DFT results

crystal & case & functional & remark & result \\
\hline
free-standing (210) slab of antipolar orthorhombic (Pbca) HfO2 with 8 cation layers & 3 adsorbed H2O per face per 73 Å² surface unit cell, indices based on a 10.0 × 5.2 × 5.0 Å unit cell & r2SCAN+rVV10 & not checked against measurements; sensitive to the arrangement of H; the k-mesh can miss a band edge & electron affinity (EA) based on the bulk conduction band edge, averaged over the top and bottom surfaces 1.83 eV \\
Pbcn TiO2 (100) slab model (α-PbO2 prototype, 6 cation layers, no substrate) & 1 adsorbed HF per face per 27 Å² surface unit cell, indices based on a 4.5 × 5.5 × 4.9 Å unit cell & r2SCAN+rVV10 & not checked against measurements; sensitive to the arrangement of H; the k-mesh can miss a band edge & electron affinity (EA) based on the bulk conduction band edge, averaged over the top and bottom surfaces 5.25 eV \\
substrate-free Hf0.5Zr0.5O2 film 8 cation layers thick, cut parallel to the (011) plane of the monoclinic P21/c crystal & interleaved Hf and Zr planes, each face modified by 3 replacement(s) of one O with 2 F per 38 Å² cell & r2SCAN+rVV10 & not checked against measurements; the k-mesh can miss a band edge & electron affinity (EA) based on the bulk conduction band edge, averaged over the top and bottom surfaces 5.47 eV \\
a free-standing (001) film of 4 cation layers cut from θ (C2/m) Al2O3 & indexed on a 11.8 × 2.9 × 5.6 Å cell, bare & one-shot HSE06 on r2SCAN+rVV10 orbitals and geometries & not checked against measurements; it may have no barrier to the lower form; only metastable; the k-mesh can miss a band edge & electron affinity χ referenced to the bulk CBM on the side with the higher vacuum level 4.17 eV; χ (bulk CBM, lower-E_vac side) 1.79 eV \\
a free-standing (110) film of 6 cation layers cut from rutile (P42/mnm) SnO2 & 2×1 cell, bare & r2SCAN+rVV10 & not checked against measurements; the k-mesh can miss a band edge & electron affinity (EA) based on the bulk conduction band edge, averaged over the top and bottom surfaces 6.50 eV \\